Compound  Space group  Case  Functional  Remark  Result
cubic ZrMo₂ (100)/orthorhombic Sb₂S₃ (100) interface  -  -  r²SCAN+rVV10  this method failed a lab check: work of separation  separation work 3.64 J/m²
GaSb/In₀.₂₅Al₀.₇₅As₀.₃₇₅Sb₀.₆₂₅ interface, coherently strained to (110)-oriented GaSb  -  -  HSE06 + spin-orbit coupling  -  Ec(In₀.₂₅Al₀.₇₅As₀.₃₇₅Sb₀.₆₂₅) - Ec(GaSb) 0.275 eV; Ev(GaSb) - Ev(In₀.₂₅Al₀.₇₅As₀.₃₇₅Sb₀.₆₂₅) 0.497 eV; computed energy gap of GaSb 0.593 eV; computed energy gap of In₀.₂₅Al₀.₇₅As₀.₃₇₅Sb₀.₆₂₅ 1.36 eV
cubic TbAs (100)/tetragonal Ba₃In₂O₆ (001) interface  -  -  r²SCAN+rVV10  this method failed a lab check: work of separation  separation work 1.74 J/m²
Mo0.25W0.75S2 on In2Se3-oct  -  -  r²SCAN+rVV10 with HSE06 band edges  -  Ec(Mo₀.₂₅W₀.₇₅S₂) - Ec(In₂Se₃-oct) 1.35 eV
copper zinc aluminum selenide CuZn₂AlSe₄  #121  (001)-oriented surface  r²SCAN+rVV10  -  surface energy 0.70 J/m²
P4/nmm BiOF(001) on Pm-3m SrTiO3(100)  -  -  r²SCAN+rVV10  -  separation work 1.68 J/m²; shortest interatomic distance across the interface 1.99 Å; interfacial dipole energy -0.234 eV
Au on CdSe (0001)  -  -  r2SCAN meta-GGA  -  interface energy 0.567 J/m²
cubic YB₁₂ (100)/cubic Au (100) interface, coincidence cell 3  -  -  r²SCAN+rVV10  -  separation work 2.33 J/m²; shortest interatomic distance across the interface 2.23 Å; interfacial contact potential -1.54 eV
cubic YN (100)/cubic MgO (100) interface  -  -  r²SCAN+rVV10  -  separation work 0.519 J/m²; shortest interatomic distance across the interface 2.54 Å; interfacial dipole energy 0.169 eV
cubic GaAs (110)/tetragonal CoF₂ (100)  -  -  r²SCAN+rVV10 with HSE06 band edges  -  Ev(GaAs) - Ev(CoF₂) 2.28 eV; Ec(GaAs) - Ec(CoF₂) -1.38 eV
Pb₃Sr/HfO₂  -  -  r²SCAN with HSE06 band edges  a learned potential made the glass; doubtful  p-SBH 4.43 eV
orthorhombic PdS₂ (001)/orthorhombic Ag₂SO₄ (011)  -  -  r²SCAN+rVV10 with HSE06 band edges  -  Ev(PdS₂) - Ev(Ag₂SO₄) 0.948 eV; Ec(PdS₂) - Ec(Ag₂SO₄) -1.31 eV